rev-vdW-DF2 run on bare Ru(0001) substrate, ordered monolayer of the alcohol C18H38O (R-OH → RO* + ½ H2, R = octadecyl), coverage 5.29 molecules nm⁻², 1 per surface cell (remark: this kind of calculation missed its lab check; such tilts were far too large) finished: tilt of the tails from the surface normal = 2 degrees